Calculated properties

Au0.238Pt0.762Al2 in Fm-3m, random alloy by DFT-r2SCAN -> ΔE_mix -4.6 meV/atom, enthalpic interaction parameter -0.077 eV per shared site, mass per unit volume 7.94 g/cc, (V − V_Vegard)/V_Vegard 0.1 %